PBEsol predicts that TiMoCSn (No. 25) (at 1.5 GPa) has a theoretical Eg of 0.0 eV.

GFN1-xTB (tight binding) gives zinc-blende GeC (No. 216) (+3% biaxial strain in the (001) plane, other dimensions held) an electron effective mass m* of 0.29 m0.

HSEsol gives Al5P2As3 (Cm) (on the lattice of Ga5P2As3) a theoretical min. direct gap of 3.016 eV.

SCAN predicts that a two-dimensional structure of GeTe (-3% biaxial strain in its plane) has an IP of 3.6 eV.

r2SCAN gives AlRuNb₄C₂ (No. 164) (+2.25% shear strain between [0001] and [11-20]) a D(E) averaged from about 0.4 eV below to about 0.4 eV above EF of 0.471 states/eV per atom, a strain energy Es of 1.823 meV/atom and a stress in shear of 1.799 GPa.

PBEsol predicts that Pb3SnRu2O9 (P4/mmm) (remark: doubtful) has a largest local spin magnetic moment μ_spin of 0.960 μ_B.

rSCAN gives Ba₂Si (No. 225) (+1.5% biaxial strain in the (001) plane, other dimensions held) (remark: doubtful: the gap is so narrow that the bands may be crossed or inverted) a theoretical min. direct gap of 0.114 eV.

r2SCAN gives Co₃Ca₄F₁₄ (No. 189) a largest local spin magnetic moment μ_spin of 2.740 μ_B.

LDA gives ordered Cd₀.₅Zn₀.₅S (No. 115) (-1% uniaxial strain along [110]) a mean strain normal to the load axis of 0.405 %.

r2SCAN predicts that MnS (No. 36) has a bulk modulus B of 60 GPa. Experimentally, MnS (Fm-3m) has a bulk modulus of 81 GPa (298 K, isothermal).

PBEsol predicts that rhombohedral BiAlO3 (R3c) has a lattice constant a of 5.360 Å, a length of lattice vector c of 13.23 Å, a density of 8.595 g/cm3, an average nearest-neighbor distance of 1.977 Å, a min. O–1NN distance of 1.883 Å and a longest O bond length in the first coordination shell of 1.959 Å. Experimentally, BiAlO3 (R3c) has a = 5.375, c = 13.393 Å (trigonal) and a density of 8.201 g/cm³ (perovskite, from unit-cell volume).

LDA gives GaV₂O₄ (No. 227) (+2% biaxial strain in the (110) plane, other dimensions held) a theoretical Eg of 0.0 eV.

GFN1-xTB (tight binding) gives 6H-SiC (+0.5% uniaxial strain along [11-20]) a theoretical min. direct gap of 2.956 eV. As measured, unstrained SiC (cubic, F-43m) has a smallest direct gap of 6.0 eV (300 K).

r2SCAN predicts that KTi2CP (P4mm) (-2.25% biaxial strain in the (110) plane) has a lowest zone-center optical phonon frequency (negative if imaginary) of 88.11 cm-1.

r2SCAN predicts that WSTe (No. 160) (+1.5% shear strain between [0001] and [1-100]) has a theoretical min. direct gap of 1.762 eV.

r2SCAN predicts that ordered MoSi₀.₅Ge₁.₅ (No. 6) (at 15 GPa) has a D(E) averaged from about 0.4 eV below to about 0.4 eV above EF of 0.102 states/eV per atom.

TPSS gives Rh₂CdO₄ (No. 227) (remark: doubtful: it includes the strain energy of another functional's geometry) an E_form of -0.9 eV per atom.

r2SCAN predicts that a two-dimensional structure of H₂CdO₂ (-2% biaxial strain in its plane) (remark: without LO-TO splitting) has a top zone-centre optical mode of 3871 cm-1.

PBEsol gives NiPd₂IrGe₂ (No. 115) a D(E) averaged from about 0.2 eV below to about 0.2 eV above EF of 0.390 states/eV per atom.

LDA gives TiSiC₂ (No. 156) (+2% biaxial strain in the (0001) plane, other dimensions held) a strain energy Es of 12.88 meV/atom and an average in-plane stress (σxx + σyy)/2 (tensile > 0) of 8.735 GPa.

PBE+D3(BJ) gives Ti₃LiO₆ (No. 164) an E_form of -2.8 eV per atom.

SevenNet-l3i5 (machine-learned potential) gives Ni₈CoFe₃ (No. 47) a lowest zone-center optical phonon frequency (negative if imaginary) of 101.0 cm-1.

MACE-MPA-0 (machine-learned potential) gives Co₃Mo₃Ge₂Si (No. 174) (remark: without LO-TO splitting) a top zone-centre optical mode of 369 cm-1.

r2SCAN predicts that Mo3Sb7 (Im-3m) (at 3 GPa) (remark: doubtful) has a D(E) averaged from about 0.4 eV below to about 0.4 eV above EF of 0.687 states/eV per atom.